We ran RS-DDH on triclinic ordered CsAl0.5Ga0.5C2O6 [P-1] (uniaxial strain ∥ [100]: +2%) and found that its calculated direct band gap is 7.930 eV and its median of the optical transition energies is 16.88 eV.